DFT results

Calculations on Sr$_3$ZrTiRuO$_9$ [P3m1] (uniaxially strained by -2.4% along [0001], zero transverse strain) with MACE-MPA-0 (machine-learned potential) yield an energy relative to the unstrained cell of 5.620 meV/atom and a uniaxial stress, positive in tension of -5.846 GPa.

Calculations on Sr$_2$N [R$\bar{3}$m] with LDA (remark: doubtful: it includes the strain energy of another functional's geometry) yield an energy of formation of -0.8 eV/atom.